Simulation summary

Formula; Symmetry; System; Functional; Shear modulus G [GPa]; Young modulus [GPa]
orthorhombic Co6Mn5Si; No. 71; -; r2SCAN; 128; 321
beta-PtO2; -; -; r2SCAN; 99; 261
cubic InMoHf2; No. 225; -; r2SCAN; 43; 119
monoclinic ScYSrTe4; No. 10; -; r2SCAN+rVV10; 23; 58
monoclinic ZnSiAsP; No. 9; -; r2SCAN+rVV10; 54; 134
pyrochlore Pt2Bi2O7; -; -; r2SCAN; 82.7; 218
orthorhombic CaSeO4; No. 62; -; r2SCAN; 25; 62
Mo6BaS8 Chevrel phase; -; -; PBEsol; 31; 80
hexagonal Ru7Ta; No. 187; -; r2SCAN; 162; 415
monoclinic Rh5Cr2; No. 15; -; r2SCAN; 110; 284
cubic Ni16Mn6P7; No. 225; -; r2SCAN; 101; 258
orthorhombic Ga3Ni2Eu; No. 63; -; r2SCAN; 51.2; 131
hexagonal Ga3RuMg2; No. 194; -; r2SCAN; 45; 117
orthorhombic Sn4Ag4La3; No. 71; non-spin-polarized; r2SCAN; 41.8; 105
triclinic Cr2Cu5O10; No. 2; -; r2SCAN+U; 35; 90
rhombohedral CaBa2B6O12; No. 148; -; r2SCAN; 26; 68
tetragonal Hg2AgYF8; No. 97; -; r2SCAN; 20; 56
TmTiGe; P4/nmm; -; r2SCAN; 63; 156
SrBeF4; P21/c; -; r2SCAN+rVV10; 26; 69
Mn2FeB2; P4/mbm; -; r2SCAN; 164; 394
rhombohedral Al2Mg3Se6; No. 146; -; r2SCAN; 17; 45
orthorhombic ZrFe2O5; No. 63; -; r2SCAN+U; 65; 172
Ti8Nb2Os; C2/m; -; r2SCAN; 45.3; 122
Zr3Cr2Ga6; Pmmn; -; r2SCAN; 73; 178